Computed values

1. AlZnScO4 in R3m: DFT-HSE06 calculated band gap 5.07 eV